Relaxed structures from a DFT study of randomly placed Ga atoms on Al sites in RuAl (Pm-3m); 25.0 per 100 lattice sites, or 50% of the Al sites

They can include metastable forms, forms that only their symmetry keeps from distorting, and reference structures, such as a clean host or a free molecule. Many lattices were held, and may come from another functional. Learned potentials proposed many of the starting structures, and made any amorphous part.

A periodic cell (53 Al, 53 Ga and 106 Ru atoms), relaxed in PBEsol with the lattice free:
212
Lattice="-0.0015 -11.9216 5.9662 2.9804 -5.9614 -11.934 14.8996 2.9819 2.9822" pbc="T T T"
Ru 2.982 -5.967 -11.914
Ga 4.494 -7.468 -10.442
Ru 2.981 -8.93 -8.96
Ru 2.976 -5.963 -8.965
Ru 11.919 -5.977 -8.956
Ru 5.955 -5.948 -8.955
Ru 5.952 -8.942 -8.948
Ru 8.937 -5.952 -8.949
Al 4.458 -13.412 -7.458
Al 4.454 -10.432 -7.477
Ga 7.446 -10.41 -7.479
Al 7.432 -7.449 -7.479
Ga 13.425 -7.448 -7.462
Al 10.438 -4.47 -7.458
Ga 13.386 -4.467 -7.458
Ga 16.38 -4.487 -7.46
Al 4.471 -7.446 -7.442
Ga 10.412 -7.446 -7.439
Al 4.465 -4.473 -7.448
Ga 7.451 -4.47 -7.44
Ru 2.981 -14.896 -5.96
Ru 5.961 -14.896 -5.966
Ru 2.985 -11.925 -5.961
Ru 5.962 -11.915 -5.968
Ru 8.922 -11.914 -5.98
Ru 11.933 -11.923 -5.97
Ru 5.965 -8.951 -5.958
Ru 2.987 -8.944 -5.97
Ru 8.929 -8.941 -5.968
Ru 11.924 -8.931 -5.98
Ru 14.897 -8.939 -5.968
Ru 5.966 -5.962 -5.968
Ru 8.934 -5.959 -5.965
Ru 11.927 -5.965 -5.957
Ru 14.892 -5.961 -5.966
Ru 2.97 -5.95 -5.968
Ru 2.963 -2.991 -5.962
Ru 5.966 -2.986 -5.976
Ru 8.947 -2.975 -5.958
Ru 11.914 -2.971 -5.955
Ru 14.909 -2.976 -5.979
Ga 4.47 -16.391 -4.48
Ga 7.45 -16.396 -4.48
Ga 10.432 -16.37 -4.458
Ga 4.474 -13.411 -4.474
Al 7.466 -13.408 -4.458
Al 10.409 -13.395 -4.498
Ga 13.412 -13.393 -4.475
Ga 7.467 -10.451 -4.474
Ga 4.455 -10.41 -4.492
Al 10.447 -10.427 -4.495
Al 13.408 -10.43 -4.458
Al 16.387 -10.429 -4.475
Al 10.43 -7.47 -4.458
Ga 13.409 -7.468 -4.476
Al 4.454 -7.436 -4.472
Ga 7.447 -7.437 -4.492
Al 16.404 -7.446 -4.479
Ga 1.49 -4.49 -4.452
Al 4.487 -4.472 -4.49
Ga 10.414 -4.494 -4.478
Al 16.402 -4.486 -4.463
Al 7.43 -4.45 -4.456
Ga 13.434 -4.445 -4.482
Ga 10.432 -1.47 -4.456
Al 13.413 -1.47 -4.457
Ga 16.39 -1.493 -4.481
Ru 2.98 -14.907 -2.993
Ru 5.958 -14.909 -2.989
Ru 8.928 -14.911 -2.983
Ru 11.932 -14.89 -2.991
Ru 14.894 -14.896 -2.977
Ru 2.993 -11.918 -2.988
Ru 5.945 -11.909 -2.991
Ru 8.949 -11.907 -2.973
Ru 11.91 -11.928 -2.978
Ru 14.903 -11.93 -2.989
Ru 2.975 -8.952 -2.973
Ru 5.973 -8.948 -2.99
Ru 8.92 -8.947 -2.98
Ru 11.925 -8.938 -2.979
Ru 14.897 -8.93 -2.989
Ru 2.979 -5.954 -2.979
Ru 5.961 -5.967 -2.982
Ru 8.933 -5.967 -2.994
Ru 14.877 -5.961 -2.982
Ru 11.942 -5.949 -2.987
Ru 2.985 -2.99 -2.982
Ru 5.947 -2.976 -2.965
Ru 8.95 -2.975 -2.997
Ru 11.915 -2.997 -2.996
Ru 14.907 -2.975 -2.98
Al 4.462 -13.43 -1.477
Al 7.43 -13.408 -1.498
Ga 10.411 -13.437 -1.515
Ga 13.406 -13.394 -1.472
Ga 16.39 -13.395 -1.514
Ga 1.469 -10.455 -1.512
Ga 7.449 -10.454 -1.473
Ga 4.467 -10.425 -1.49
Ga 10.447 -10.407 -1.494
Al 13.428 -10.438 -1.495
Al 16.373 -10.411 -1.494
Al 4.47 -7.46 -1.49
Ga 13.409 -7.465 -1.474
Ga 1.492 -7.437 -1.515
Ga 7.448 -7.434 -1.492
Al 10.429 -7.429 -1.511
Al 16.387 -7.448 -1.51
Al 1.47 -4.451 -1.476
Ga 4.471 -4.495 -1.489
Al 7.472 -4.47 -1.507
Al 10.409 -4.475 -1.489
Al 16.405 -4.49 -1.508
Ga 13.412 -4.45 -1.475
Al 1.476 -1.488 -1.494
Ga 4.448 -1.487 -1.487
Ga 7.47 -1.509 -1.509
Al 10.447 -1.508 -1.487
Al 13.392 -1.491 -1.496
Ru 2.974 -11.907 0.005
Ru 5.948 -11.915 -0.004
Ru 8.955 -11.93 -0.013
Ru 11.904 -11.93 -0.011
Ru 14.909 -11.93 -0.001
Ru 2.956 -8.952 0.002
Ru 5.967 -8.944 -0.005
Ru 8.931 -8.933 -0.009
Ru 11.923 -8.943 -0.007
Ru 14.894 -8.938 -0.001
Ru 2.969 -5.965 -0.007
Ru 5.97 -5.958 0.001
Ru 8.931 -5.97 0.022
Ru 11.929 -5.962 -0.008
Ru 14.897 -5.959 -0.003
Ru 2.985 -2.983 -0.009
Ru 5.958 -2.981 -0.012
Ru 8.932 -2.977 0.016
Ru 11.925 -2.984 0.003
Ru 14.901 -2.981 -0.004
Ru 2.977 0 0.005
Ru 5.968 0.004 -0.013
Ru 8.927 0.005 0.004
Ru 11.923 0.012 -0.002
Ru 14.901 0.005 -0.018
Ga 1.516 -13.414 1.495
Al 4.483 -13.429 1.474
Al 7.429 -13.408 1.474
Al 7.469 -10.452 1.493
Ga 1.472 -10.434 1.513
Ga 4.487 -10.429 1.49
Al 10.426 -10.429 1.487
Al 13.41 -10.435 1.473
Al 16.395 -10.428 1.472
Ga 7.428 -7.473 1.515
Ga 10.452 -7.474 1.467
Ga 1.496 -7.43 1.512
Al 4.467 -7.439 1.468
Al 13.411 -7.449 1.516
Al 1.492 -4.473 1.491
Al 4.453 -4.469 1.489
Ga 7.429 -4.471 1.496
Ga 10.445 -4.47 1.468
Al 13.412 -4.474 1.511
Al 4.473 -1.503 1.505
Ga 7.425 -1.486 1.491
Ga 10.449 -1.484 1.467
Al 13.429 -1.487 1.492
Ga 10.447 1.489 1.495
Al 13.424 1.496 1.494
Ru 2.982 -11.92 2.975
Ru 5.954 -11.925 2.997
Ru 8.935 -11.929 2.99
Ru 11.921 -11.913 2.985
Ru 14.913 -11.917 2.993
Ru 14.904 -8.951 2.992
Ru 2.982 -8.942 2.975
Ru 5.948 -8.944 2.988
Ru 8.947 -8.929 2.982
Ru 11.918 -8.945 2.992
Ru 2.986 -5.963 2.994
Ru 5.953 -5.961 2.985
Ru 8.953 -5.959 2.963
Ru 11.899 -5.957 2.981
Ru 14.927 -5.955 2.982
Ru 5.97 -2.982 2.988
Ru 8.941 -2.973 2.978
Ru 11.908 -2.979 2.978
Ru 14.909 -2.991 2.981
Ru 11.917 0 2.986
Ru 14.898 0.009 2.993
Ga 10.423 -10.45 4.46
Al 1.471 -10.432 4.476
Ga 4.443 -10.433 4.476
Ga 7.454 -10.409 4.455
Ga 13.407 -10.429 4.471
Ga 4.465 -7.453 4.475
Ga 10.428 -7.451 4.473
Al 7.452 -7.435 4.489
Al 13.409 -7.429 4.468
Al 7.456 -4.487 4.485
Ga 10.426 -4.467 4.487
Al 13.405 -4.471 4.467
Al 13.424 -1.507 4.471
Ru 5.954 -8.952 5.958
Ru 8.95 -8.946 5.969
Ru 11.912 -8.94 5.961
Ru 14.897 -8.95 5.952
Ru 11.914 -5.957 5.965
Ru 14.902 -5.951 5.959
Ru 14.896 -2.983 5.964
Al 13.428 -7.453 7.439

A periodic cell (53 Al, 53 Ga and 106 Ru atoms), relaxed in PBEsol with the lattice free:
212
Lattice="-2.9781 5.9622 -11.933 2.9806 -11.9249 -5.9674 -14.8986 -2.981 0.002" pbc="T T T"
Ga -13.434 -7.453 -16.406
Ga -10.425 -7.454 -16.403
Ga -7.431 -7.451 -16.425
Al -4.471 -7.474 -16.408
Al -7.445 -4.455 -16.423
Ga -4.465 -4.489 -16.403
Al -1.483 -4.473 -16.411
Ru -11.928 -8.944 -14.929
Ru -8.926 -8.934 -14.927
Ru -14.894 -5.962 -14.91
Ru -11.915 -5.954 -14.93
Ru -8.933 -5.958 -14.913
Ru -5.969 -5.969 -14.919
Ru -2.975 -5.966 -14.921
Ru 0.006 -5.97 -14.898
Ru -14.89 -2.979 -14.916
Ru -11.917 -2.989 -14.919
Ru -8.933 -2.994 -14.902
Ru -5.957 -2.974 -14.916
Ru -2.982 -2.969 -14.924
Ga -13.387 -10.433 -13.401
Al -10.423 -10.413 -13.43
Al -10.427 -7.468 -13.431
Ga -7.451 -7.455 -13.404
Ga -1.512 -7.476 -13.424
Ga -13.385 -7.434 -13.408
Al -4.466 -7.439 -13.422
Al -13.404 -4.471 -13.408
Ga -10.445 -4.475 -13.409
Ga -7.427 -4.47 -13.425
Al -4.465 -4.484 -13.426
Ga -1.512 -4.465 -13.43
Al -16.409 -1.487 -13.424
Ga -13.406 -1.491 -13.426
Al -10.429 -1.49 -13.445
Ga -7.465 -1.476 -13.428
Ga -4.468 -1.494 -13.423
Ga -1.472 -1.475 -13.429
Al -7.428 1.51 -13.425
Al -4.462 1.487 -13.427
Ru -0.005 -5.962 -11.957
Ru -5.958 -8.958 -11.943
Ru -2.977 -8.956 -11.914
Ru -11.912 -8.941 -11.92
Ru -8.936 -8.943 -11.919
Ru -0.004 -8.941 -11.933
Ru -14.91 -5.962 -11.938
Ru -11.911 -5.962 -11.929
Ru -8.933 -5.956 -11.941
Ru -5.966 -5.962 -11.932
Ru -2.968 -5.966 -11.932
Ru -14.9 -2.979 -11.935
Ru -11.911 -2.971 -11.934
Ru -8.936 -2.986 -11.941
Ru -5.958 -2.977 -11.935
Ru -2.975 -2.967 -11.925
Ru -14.886 0.003 -11.934
Ru -11.923 -0.005 -11.933
Ru -8.937 -0.004 -11.939
Ru -5.96 -0.005 -11.941
Ru -2.976 -0.018 -11.93
Ru -14.901 2.983 -11.92
Ru -11.919 2.983 -11.923
Ru -8.946 2.98 -11.94
Ru -5.954 2.983 -11.93
Ru -2.985 2.994 -11.933
Ga -10.424 -7.431 -10.461
Al -13.387 -4.469 -10.455
Ga -4.468 -4.489 -10.466
Ga -10.422 -1.489 -10.458
Al -7.453 1.486 -10.456
Al -1.491 1.492 -10.459
Ga -10.433 -10.454 -10.442
Al -13.408 -10.43 -10.44
Al -7.448 -10.434 -10.427
Ga -4.486 -10.435 -10.427
Al -13.429 -7.456 -10.443
Al -7.427 -7.452 -10.423
Al -4.486 -7.455 -10.445
Ga -1.484 -7.436 -10.443
Al -10.428 -4.469 -10.42
Al -7.465 -4.467 -10.436
Al -1.472 -4.471 -10.423
Al -13.426 -1.507 -10.436
Al -7.448 -1.494 -10.438
Ga -4.492 -1.474 -10.441
Ga -1.465 -1.49 -10.421
Ga -16.389 1.474 -10.441
Ga -13.389 1.471 -10.432
Al -10.409 1.484 -10.439
Al -4.466 1.488 -10.442
Ga -4.479 4.477 -10.439
Ru -8.94 -11.926 -8.954
Ru -11.903 -8.928 -8.952
Ru -8.954 -8.933 -8.96
Ru -2.971 -8.948 -8.964
Ru -2.983 -5.964 -8.953
Ru -3.004 -2.978 -8.963
Ru -2.977 -0.01 -8.958
Ru -5.96 2.981 -8.956
Ru -11.917 -11.927 -8.94
Ru -5.955 -11.92 -8.949
Ru -5.953 -8.951 -8.948
Ru -0.009 -8.939 -8.947
Ru -14.887 -5.956 -8.948
Ru -11.917 -5.981 -8.941
Ru -8.942 -5.976 -8.947
Ru -0.002 -5.973 -8.939
Ru -5.949 -5.947 -8.945
Ru -14.898 -2.977 -8.935
Ru -11.914 -2.965 -8.943
Ru -8.943 -2.967 -8.943
Ru -5.94 -2.99 -8.936
Ru -14.905 0.001 -8.941
Ru -11.908 -0.013 -8.947
Ru -8.943 -0.005 -8.934
Ru -5.964 -0.006 -8.944
Ru -8.949 2.983 -8.938
Ru -2.973 2.992 -8.945
Ga -10.408 -13.4 -7.469
Al -1.503 -10.451 -7.459
Ga -13.387 -10.435 -7.478
Al -10.408 -10.431 -7.455
Al -7.453 -10.436 -7.474
Ga 1.471 -10.433 -7.458
Ga -13.428 -7.457 -7.457
Al -7.431 -7.47 -7.46
Al -4.48 -7.473 -7.459
Ga -1.512 -7.454 -7.462
Ga -13.401 -4.468 -7.48
Al -10.429 -4.473 -7.456
Ga -7.469 -4.488 -7.483
Al -1.49 -4.451 -7.46
Ga -13.41 -1.471 -7.455
Ga -7.442 -1.493 -7.455
Al -1.493 -1.513 -7.46
Ga -10.452 1.49 -7.456
Ga -7.431 1.511 -7.479
Al -4.468 1.489 -7.476
Ga -1.511 1.473 -7.457
Al -4.464 -10.434 -7.438
Ga -10.408 -7.451 -7.432
Ga -4.444 -4.492 -7.44
Ga -10.428 -1.507 -7.428
Ga -4.454 -1.47 -7.434
Ru -11.917 -11.922 -5.973
Ru -8.936 -11.926 -5.951
Ru -5.964 -11.93 -5.96
Ru -2.975 -11.927 -5.96
Ru 0.001 -11.929 -5.969
Ru -11.924 -8.938 -5.973
Ru -8.935 -8.944 -5.96
Ru -5.964 -8.946 -5.97
Ru -2.964 -8.942 -5.959
Ru -0.005 -8.932 -5.968
Ru -11.93 -5.965 -5.976
Ru -8.927 -5.958 -5.965
Ru -2.975 -5.967 -5.969
Ru 0.003 -5.976 -5.976
Ru -5.964 -5.947 -5.97
Ru -14.893 -2.99 -5.971
Ru -11.928 -2.983 -5.968
Ru -8.927 -2.984 -5.965
Ru -5.962 -2.993 -5.984
Ru -2.987 -2.981 -5.966
Ru 0.013 -2.973 -5.961
Ru -14.898 -0.004 -5.973
Ru -11.916 -0.001 -5.965
Ru -8.932 0.01 -5.977
Ru -5.969 0.01 -5.964
Ru -2.979 0.001 -5.959
Ga -10.434 -10.415 -4.478
Ga -7.429 -10.417 -4.487
Al -13.411 -7.455 -4.456
Al -7.444 -7.451 -4.47
Al -4.492 -7.451 -4.49
Ga 1.497 -7.453 -4.478
Al -10.426 -7.432 -4.476
Ga -1.506 -7.435 -4.475
Ga -13.389 -4.47 -4.472
Al -10.431 -4.47 -4.479
Ga -7.447 -4.474 -4.475
Al -4.452 -4.474 -4.458
Al -1.483 -4.474 -4.479
Al -13.414 -1.496 -4.474
Al -10.423 -1.493 -4.46
Al -7.447 -1.492 -4.464
Al -4.495 -1.511 -4.459
Ga -1.503 -1.487 -4.497
Ga -4.446 1.471 -4.474
Al -1.469 1.505 -4.473
Ru -11.915 -5.965 -2.978
Ru -8.937 -5.955 -2.977
Ru -2.98 -5.972 -2.977
Ru -0.001 -5.975 -2.985
Ru -5.962 -5.95 -2.978
Ru -14.901 -2.995 -2.966
Ru -11.927 -2.981 -2.979
Ru -8.927 -2.992 -2.983
Ru -5.972 -2.998 -2.977
Ru -2.97 -2.975 -2.988
Ru -0.004 -2.962 -2.99
Ru -5.96 0.011 -2.992
Ru -2.972 -0.008 -2.985
Ga -13.387 -4.491 -1.487
Ga -7.454 -4.473 -1.466
Al -10.428 -4.45 -1.502
Al -10.413 -1.491 -1.504
Al -7.449 -1.472 -1.506
Al -4.488 -1.492 -1.495
Ga -1.511 -1.508 -1.49
Ru -14.894 -2.988 -0.017

A periodic cell (53 Al, 53 Ga and 106 Ru atoms), relaxed in PBEsol with the lattice free:
212
Lattice="-0.0013 -5.9583 11.9302 -8.9421 8.9396 5.9672 -11.9236 -8.9408 -2.983" pbc="T T T"
Ga -13.437 -7.471 -1.512
Ga -10.432 -7.447 -1.488
Ru -11.93 -8.931 0.01
Ru -14.906 -5.956 -0.001
Ru -11.928 -5.978 -0.011
Ru -8.925 -5.969 0.004
Ru -8.942 -2.986 0.004
Ru -5.951 -2.98 -0.004
Ga -13.419 -7.431 1.491
Ga -10.436 -7.444 1.511
Ga -16.393 -4.473 1.513
Al -13.393 -4.467 1.495
Al -10.454 -4.476 1.476
Al -4.474 -4.469 1.506
Ga -7.455 -4.447 1.511
Ga -13.413 -1.495 1.474
Ga -10.41 -1.506 1.477
Al -7.451 -1.489 1.478
Ga -4.472 -1.488 1.513
Al -1.469 -1.488 1.473
Al -4.47 1.493 1.478
Ru -11.932 -8.935 2.968
Ru -8.949 -8.94 2.981
Ru -14.906 -5.969 2.982
Ru -11.929 -5.966 2.999
Ru -8.941 -5.958 2.972
Ru -5.964 -5.965 2.971
Ru -17.887 -2.972 2.976
Ru -14.904 -2.968 2.977
Ru -11.922 -2.966 3.001
Ru -8.951 -2.972 2.995
Ru -5.963 -2.976 2.981
Ru -2.975 -2.976 2.981
Ru -17.898 0.001 2.974
Ru -14.905 -0.014 2.981
Ru -11.914 -0.018 2.971
Ru -8.943 0.004 2.985
Ru -5.969 0.006 2.995
Ru -2.973 -0.002 2.99
Ru -8.938 2.967 2.973
Ru -5.96 2.982 2.984
Al -13.398 -10.444 4.471
Al -10.455 -10.427 4.47
Ga -13.42 -7.47 4.478
Al -10.415 -7.468 4.492
Al -7.452 -7.434 4.477
Al -16.392 -4.469 4.471
Ga -13.435 -4.469 4.469
Ga -10.417 -4.491 4.456
Al -7.434 -4.486 4.474
Al -4.471 -4.472 4.476
Al -19.377 -1.489 4.494
Al -16.416 -1.501 4.495
Ga -13.435 -1.47 4.478
Ga -10.43 -1.467 4.496
Ga -7.438 -1.51 4.476
Al -4.47 -1.504 4.474
Ga -1.488 -1.508 4.471
Ga -16.373 1.464 4.453
Al -13.398 1.491 4.458
Al -10.45 1.488 4.494
Ga -7.471 1.512 4.494
Ga -4.471 1.475 4.473
Ga -13.416 4.451 4.496
Ga -10.414 4.472 4.456
Al -7.452 4.468 4.471
Ru -11.919 -2.983 5.948
Ru -11.918 -11.926 5.966
Ru -8.931 -8.95 5.963
Ru -14.903 -8.948 5.974
Ru -11.937 -8.931 5.97
Ru -14.899 -5.964 5.967
Ru -11.927 -5.957 5.955
Ru -5.967 -5.962 5.977
Ru -8.949 -5.946 5.982
Ru -17.888 -2.996 5.97
Ru -14.902 -2.98 5.965
Ru -8.952 -2.989 5.963
Ru -5.962 -2.975 5.971
Ru -2.981 -2.976 5.963
Ru -0.003 -2.976 5.957
Ru -17.89 0.021 5.967
Ru -14.897 0.01 5.981
Ru -11.937 -0.007 5.978
Ru -8.926 -0.002 5.954
Ru -5.967 0.004 5.961
Ru -2.976 0.002 5.964
Ru -14.926 2.975 5.972
Ru -11.913 2.989 5.968
Ru -8.948 2.995 5.98
Ru -5.96 2.976 5.962
Ru -8.943 5.943 5.975
Ru -11.927 5.958 5.959
Ga -13.393 -10.452 7.437
Ga -4.475 -7.441 7.437
Ga -7.434 -4.447 7.441
Al -16.409 -1.491 7.44
Ga -4.471 -1.484 7.437
Al -10.436 -10.416 7.459
Al -16.409 -7.455 7.457
Al -10.435 -7.465 7.455
Ga -7.469 -7.452 7.456
Ga -13.419 -7.434 7.473
Ga -16.389 -4.467 7.456
Al -13.41 -4.463 7.457
Ga -10.46 -4.465 7.472
Al -4.453 -4.469 7.455
Al -1.491 -4.453 7.459
Al -19.36 -1.505 7.454
Ga -13.414 -1.515 7.459
Al -10.418 -1.478 7.457
Al -7.47 -1.478 7.472
Ga -16.393 1.469 7.48
Ga -13.393 1.51 7.457
Al -10.415 1.472 7.455
Al -7.449 1.477 7.477
Al -4.486 1.505 7.475
Ga -10.453 4.474 7.476
Ga -7.43 4.471 7.455
Ru -14.898 -8.958 8.936
Ru -11.937 -8.943 8.942
Ru -8.935 -8.943 8.943
Ru -5.955 -8.944 8.938
Ru -17.881 -5.954 8.936
Ru -14.907 -5.952 8.943
Ru -11.925 -5.961 8.946
Ru -5.97 -5.961 8.942
Ru -2.982 -5.974 8.935
Ru -8.932 -5.948 8.933
Ru -17.878 -2.985 8.949
Ru -8.944 -2.993 8.949
Ru -5.959 -2.982 8.946
Ru -2.991 -2.963 8.948
Ru -14.897 -0.005 8.945
Ru -11.928 -0.006 8.948
Ru -5.951 -0.009 8.946
Ru -11.922 2.98 8.946
Ru -8.937 2.992 8.937
Ru -8.944 5.95 8.945
Ru -11.934 -11.928 8.954
Ru -8.944 -11.929 8.957
Ru -14.906 -2.983 8.962
Ru -11.925 -2.971 8.964
Ru -8.947 0.003 8.959
Ru -5.965 2.993 8.957
Al -10.435 -10.417 10.437
Ga -7.469 -10.41 10.443
Al -13.419 -7.452 10.437
Al -16.393 -7.436 10.418
Al -10.429 -7.446 10.418
Ga -4.478 -7.435 10.434
Al -19.376 -4.471 10.42
Ga -13.415 -4.492 10.442
Al -10.433 -4.488 10.44
Ga -7.445 -4.471 10.439
Al -4.454 -4.465 10.439
Al -1.513 -4.486 10.418
Ga -16.413 -1.486 10.418
Ga -13.415 -1.466 10.442
Ga -10.412 -1.491 10.444
Al -7.454 -1.477 10.423
Ga -4.49 -1.494 10.442
Al -13.418 1.505 10.443
Al -10.433 1.507 10.421
Al -7.451 1.491 10.438
Ga -13.396 -10.411 10.464
Al -7.47 -7.448 10.453
Al -16.414 -4.489 10.461
Al -10.435 4.452 10.457
Al -7.473 4.469 10.459
Ru -14.92 -8.942 11.934
Ru -11.919 -8.926 11.932
Ru -17.901 -5.969 11.947
Ru -14.901 -5.966 11.93
Ru -11.921 -5.961 11.941
Ru -5.956 -5.962 11.926
Ru -2.993 -5.969 11.935
Ru -8.948 -5.945 11.939
Ru -17.89 -2.974 11.925
Ru -14.9 -2.968 11.915
Ru -11.93 -2.98 11.913
Ru -8.932 -2.988 11.935
Ru -5.974 -2.973 11.937
Ru -2.97 -2.959 11.934
Ru -14.914 -0.011 11.942
Ru -11.917 0.004 11.931
Ru -8.946 0.006 11.929
Ru -5.963 -0.011 11.936
Ru -11.917 2.973 11.94
Ru -8.948 2.973 11.937
Ga -16.399 -7.432 13.422
Al -16.378 -4.466 13.404
Al -13.433 -4.465 13.44
Ga -7.432 -4.486 13.425
Ga -19.375 -4.445 13.405
Ga -10.456 -4.45 13.424
Ga -16.412 -1.515 13.423
Ga -13.396 -1.508 13.423
Al -10.435 -1.49 13.419
Ga -7.471 -1.469 13.427
Ga -4.473 -1.488 13.424
Ga -10.416 1.489 13.427
Al -7.432 1.505 13.405
Ru -20.85 -5.945 14.908
Ru -14.914 -2.963 14.922
Ru -11.922 -2.971 14.919
Ru -11.933 0.006 14.918
Ru -8.946 0.008 14.912
Ru -5.956 0.004 14.915
Ru -8.935 2.98 14.914
Al -10.431 1.506 16.424
Ga -7.476 1.47 16.409
